First-principles data

YSc2AlC (P4/mmm)
functional: LAK
near-Fermi-level density of states (DOS, window half-width ≈ 0.2 eV): 0.149 states/eV per atom

Na2SiMoN4 (I-4)
functional: HSE06
unit-cell edge length a: 5.169 Å
unit-cell parameter c: 8.080 Å
density: 3.478 g/cc
average distance from each atom to its closest neighbor: 1.936 Å
minimum distance from Mo to its nearest neighbors: 1.835 Å
d_max from Mo to its first coordination shell: 1.835 Å